Computed values

When GaAs (F-43m) with S on 3.7% of the As sites (8.1×10²⁰ cm⁻³) (periodic array of neutral dopants, at the undoped r2SCAN lattice, no spin-orbit coupling) is calculated with r2SCAN meta-GGA (remark: the same calculation in HSE06 missed its lab check; the Fermi level is uncertain; the sampled k-points may miss some valleys), the Fermi level position above the VBM is 1.700 eV and the increase in the optical absorption threshold energy is 0.818 eV. We ran ωB97M(2)//PBE0-D3(BJ) on the gas-phase reaction La(iPrCp)3 → La(iPrCp)2 + iPrCp (remark: not checked against measurements) and found that its bond dissociation enthalpy, ΔH_298 is 434.2 kJ mol⁻¹. When the loss of O⁻ from AlOF on gas-phase electron attachment to leave neutral AlF is calculated with r²SCAN-D4//ωB97X-D3(BJ) (remark: not checked against measurements), the thermochemical threshold at 0 K is 2.85 eV. When the Cu vacancy on the Al/Cu-terminated (001) surface of C2/m CuAl (ideal cut, lowest-energy termination, cell with β = 125°) is calculated with RPBE (remark: not checked against measurements), the effective formation energy at 300 °C relative to the stoichiometric bulk crystal is 0.22 eV. We ran scalar-relativistic MP2 on an isolated pair of neutral Zr and Te atoms (lowest electronic state found, relative to the separate atoms) (remark: not checked against measurements) and found that its potential energy of interaction with the atoms 1.6 Å apart is 23.62 eV, its potential energy of interaction with the atoms 1.8 Å apart is 7.655 eV, its potential energy of interaction with the atoms 2 Å apart is 0.015 eV, its potential energy of interaction with the atoms 2.2 Å apart is -3.271 eV and its potential energy of interaction with the atoms 2.4 Å apart is -4.148 eV. We ran DFT (PBEsol) on the exchange of a solute Mn atom with a neighboring Al vacancy in aluminum (Al) (Fm-3m, No. 225) (2.83 Å jump with fractional vector 0, 0.5, 0.5) (remark: not checked against measurements) and found that its forward hop barrier is 1.13 eV. When an AbA BcB-stacked MoS2 bilayer at 0° twist (sites lettered from the bottom, anions in capitals) is calculated with rev-vdW-DF2 with spin-orbit coupling (remark: not checked against measurements), the valence band maximum at the Γ point with respect to the top-surface vacuum level is -5.735 eV, the contribution of layer 1 from the bottom to the valence band maximum is 46 %, the contribution of layer 2 from the bottom to the valence band maximum is 54 %, the vacuum-aligned CBM at fractional position 0.53 along Γ→K (top-side vacuum reference) is -4.500 eV, the fraction of the CBM state localized on layer 1 from the bottom is 62 % and the fraction of the CBM state localized on layer 2 from the bottom is 38 %. When an ordered alloy with B on 1 of 8 Si sites in Si (Fd-3m) (neutral Si7B cell of symmetry P-43m, in tension along [111], other stresses relaxed) is calculated with DFT (PBEsol), the σ_true at 15% tensile strain is 20.8 GPa, the σ_true at 17.5% tensile strain is 22.8 GPa, the σ_true at 19.2% tensile strain is 23.2 GPa, the σ_true at 20% tensile strain is 23.1 GPa and the σ_true at 21.2% tensile strain is 22.5 GPa. When one Li atom on free-standing pristine monolayer 1H-MoS2, at 2% biaxial tension is calculated with HSE06+rVV10 on r²SCAN+rVV10 geometries (remark: not checked against measurements; the saddle is unconfirmed; assumes that the spin changes freely), the ΔE‡ for passage through the sheet, relative to the landing site is 3.50 eV. We ran r²SCAN on r²SCAN+rVV10 geometries on the adsorbed product of the step Mo(CO)6 → Mo(CO)5* + CO on hydroxylated α-cristobalite SiO2(101) (single silanols, 4.9 OH/nm²) (coverage 0.61 per nm²) (remark: the product may have lower forms) and found that its adsorbate-induced vacuum level shift relative to the adsorbate-free surface is 0.35 eV. When the gas-phase dissociation Al(iPr)Cl2⁻ → AlCl2 + iPr⁻ is calculated with ωB97M-V//ωB97X-D3(BJ) (remark: not checked against measurements), the dissociation energy (T = 0 K) is 4.28 eV. When O vacancy in the vicinity of the a-InGaZnO4/a-Al2O3 interface (1.5 Å into the amorphous InGaZnO4 from interface 1, at a site bonded to 1 Ga + 2 In) is calculated with HSE06 hybrid DFT (remark: one site in one model; a metastable level; the glass itself may hold the carrier; the carrier is trapped on other atoms nearby; this method missed its lab check; includes rebonding), the vertical CTL (0 → +1) referenced to the VBM of a-InGaZnO4 is 1.66 eV, the reorganisation energy released in charge state +1 after vertical charge transition from 0 is 0.88 eV and the mass-weighted atomic displacement on charge capture or emission, ΔQ (+1/0) is 6.5 amu^½ Å.